Simulation summary

* wurtzite AlN, defect pair of Ti incorporated on the Al sublattice and Si incorporated on the Al sublattice (Ti_Al–Si_Al), charge state +1, C1 symmetry: PBEsol at r2SCAN's lattice average distance between the defect Si atom and 4 neighboring N atoms 1.772 Å